1. LaRuZn2 (Cmcm): r2SCAN+rVV10 magnetization M 0.00 μB per atom